Calculated properties

CdSnAsSb (R3m), (11-20) surface, 6.7 Å film; DFT (r2SCAN); surface energy 0.51 J/m²
Nb3ZrN4 (P-6m2), (11-20) surface, 4.5 Å film; hybrid DFT (HSE06); work function 3.84 eV
NaAsS2 (C2/c), (001) surface, 13.7 Å film; MACE-MPA-0 (machine-learned potential); surface energy 0.13 J/m²
GaNi8Pt2 (C2/m), (100) surface, 12.3 Å film; HSEsol; magnetic moment 0.68 μB per atom